DFT results

* intermetallic Mg$_2$Pd$_2$Ga$_3$, (001) slab, ≈12-Å-thick layer, indices in the ordered crystal's lattice basis: HSE12s calculated E$_g$ 0.00 eV
* LaPtRhGe2 [P4/nmm], (100) surface, 8.5 Å film: WC calculated E$_g$ 0.00 eV
* intermetallic NiAu, (001) slab, roughly 14 Å in thickness, outermost Au sites occupied by Ag: optB86b-vdW calculated E$_g$ 0.00 eV
* MgSe$_2$TeZn$_2$ [No. 8]: MS0 calculated E$_g$ 1.89 eV
* BiCuF$_2$S [No. 63]: r²SCAN+D3(BJ)+SOC calculated E$_g$ 1.81 eV
* intermetallic AuCu$_2$Zn [No. 119], (1 0 0) facet, slab thickness = 5.6 Å: hybrid DFT (HSE06) calculated E$_g$ 0.00 eV
* Cd$_2$HgSeTe$_2$ [No. 119]: DFT (r2SCAN) calculated E$_g$ 0.35 eV
* ZrKSe2F [P21/m], (010) slab, 3.8 Å thick: DFT (LDA) calculated E$_g$ 1.83 eV
* scandium silver germanide ScAgGe [No. 187], (11$\bar{2}$0) facet, slab thickness = 4.3 Å: hybrid DFT (HSE06) calculated E$_g$ 0.00 eV
* GeS$_4$Sc$_5$, (110) slab, ~12 Å thick ({210} of the parent cubic lattice), outermost Sc replaced by Y: HSEsol+SOC calculated E$_g$ 0.00 eV
* WMo2Se6 [Cm], sheet, 1 layer: HSE06@PBE calculated E$_g$ 1.97 eV
* intermetallic HfZr$_2$Ru$_3$ [No. 164]: hybrid DFT (HSE06) calculated E$_g$ 0.00 eV